compound & space group & system & method & DOS within ~0.4 eV of E$_{F}$ [states/eV per atom] \\
\hline
HfPdBi & P$\bar{6}$2m & - & r2SCAN meta-GGA & 0.607 \\
BaPdSnSi$_{2}$ & I4mm & - & WC & 0.344 \\
IrCoCu2Al6 & P3m1 & Au substituting for Ir, 1 in 4 & GGA-PBEsol & 0.256 \\
HfZr$_{2}$NbN$_{4}$ & P4/mmm & Bi substituting for Zr (BiZr), site fraction 1/8 & TM & 0.350 \\
Pt$_{7}$PdGe$_{3}$Si$_{5}$ & Pm & neutral Si monovacancy (VSi) (site 3 of 5), supercell of 32 atoms & MS-PBEl & 0.237 \\
TiIrNi$_{2}$Ge$_{2}$ & P4mm & - & BLYP & 0.946 \\
Zr$_{5}$NbCN$_{5}$ & P4/mmm & neutral antisite Nb on the Zr sublattice (NbZr) (next to 1 C and 5 N), supercell of 48 atoms & GGA-PBEsol & 0.308 \\
La$_{3}$NiAl$_{5}$ & P31m & Si substituting for Al (SiAl) (9-fold site), site fraction 1/15 & HSE06 hybrid DFT & 0.415 \\
Ba$_{2}$Zn$_{4}$AlSn$_{3}$ & P$\bar{4}$m2 & - & HSE06 hybrid DFT & 0.251 \\
ordered Zr$_{0.2}$Ti$_{0.8}$Fe & P4/mmm & neutral Ti monovacancy (VTi) (site 1 of 2), supercell of 40 atoms & r2SCAN meta-GGA & 0.411 \\
L12 VCo$_{3}$ & - & - & DFT-LDA & 1.038 \\
Mn5Si3-type Zr5Si3 & P63/mcm & - & HSE06 hybrid DFT & 0.338 \\